Simulation summary

Formula & Space group & System & Functional & Remark & Result \\
\hline
Sr₃Ga₂As₄ & C2/c & V_Ga⁰, 36 atoms/cell & evGW0@r2SCAN & - & calculated largest eigenvalue gap in the neighborhood of the Fermi level 0.644 eV \\
Pb3Hf2SnO9 & P3m1 & Au substituting for Pb (site 3 of 3), 1 in 9 & HSE06 hybrid DFT & doubtful & calculated largest eigenvalue gap in the neighborhood of the Fermi level 2.102 eV \\
Na4CdAs2 & R-3m & Sn substituting for As, 1 in 14 & DFT (PBEsol) & - & substitutional energy 1.57 eV \\
LaGe & Cmcm & (100) surface, 6.8 Å film & r2SCAN meta-GGA & - & nearest-neighbor distance averaged over all atoms 2.817 Å; film thickness t from the outermost nuclear positions 4.593 Å; smallest interatomic separation 2.523 Å \\
ZrTi2V2N5 & I4/mmm & (001) surface, 10.6 Å film & DFT (PBEsol) & - & work function φ 3.07 eV \\
TaMo₂ReSe₈ & Pmm2 & - & r2SCAN meta-GGA & - & DOS within ~0.4 eV of EF 0.388 states/eV per atom; spin polarisation in the vicinity of the Fermi level 5.16 %; largest local spin magnetic moment μ_spin 0.315 μB \\
CaO₃ & - & (010) film, ca. 9 Å thick, outermost oxygen exchanged for selenium & DFT (PBEsol) & - & nearest-neighbor distance averaged over all atoms 1.754 Å; height difference Δz between the highest and lowest atoms 9.284 Å; separation between a replacement atom and the closest atom in the rest of the thin film 1.959 Å \\
Cd₆Zn₂Se₅Te₃ & P3m1 & P_Se (site 2 of 5), on 1 of 15 sublattice sites & r2SCAN meta-GGA & doubtful & calculated largest eigenvalue gap in the neighborhood of the Fermi level 0.627 eV \\
WTiMo2Se7S & P1 & middle pair & PET-MAD-S 1.6 (machine-learned potential) & doubtful: it includes the strain energy of another functional's geometry & defect pairing energy (negative when pairing is favourable) 0.070 eV \\
AgZnGa & I4mm & (110) surface, 12.2 Å film & r2SCAN meta-GGA & - & nearest-neighbor distance averaged over all atoms 2.687 Å; film thickness t from the outermost nuclear positions 9.867 Å; smallest interatomic separation 2.666 Å \\
La₂CoAl₈ & P4/mmm & - & DFT (PBEsol) & - & DOS within ~0.4 eV of EF 0.362 states/eV per atom \\
CuPS & Pnma & Te_P, on 1 of 8 sublattice sites & r2SCAN+SOC & doubtful: it includes the strain energy of another functional's geometry & substitutional energy 1.55 eV \\
Sc₂FeS₄ & I4₁/amd & V_Sc⁰, 28-atom cell, μi = μi(pure element) & DFT (PBEsol) & - & ΔEf 5.80 eV \\
HfGe₅N₈ & R3̄m & O_N (next to 4 Ge), on 1 of 16 sublattice sites & DFT (PBEsol) & - & substitutional energy -1.54 eV \\
Fe₃Co₄Pt₃Ni₂ & Pm & Au_Ni (13-fold site), on 1 of 6 sublattice sites & r2SCAN meta-GGA & - & DOS within ~0.4 eV of EF 0.648 states/eV per atom; spin polarisation in the vicinity of the Fermi level -60.72 %; total magnetization of the cell 57.2 μB; largest local spin magnetic moment μ_spin 3.131 μB \\
Sc₂CuGa₂ & P4/mbm & V_Ga⁰, 30-atom cell, μi = μi(pure element) & DFT (PBEsol) & - & ΔEf 2.05 eV \\